First-principles data

rev-vdW-DF2 run on tetragonal MoSi₂(110) surface (Mo/Si-terminated) containing one Zn-on-Mo point defect 2.3 Å deep finished: perpendicular height of zinc measured from the outermost atoms of the clean surface = -1.95 angstrom, off-site relaxation distance of zinc = 0.35 angstrom, Zn–Si NN distance = 2.67 angstrom, Zn–Mo NN distance = 2.89 angstrom, atoms-in-molecules (AIM) charge of zinc = 0.25 e, maximum host-atom displacement = 0.39 angstrom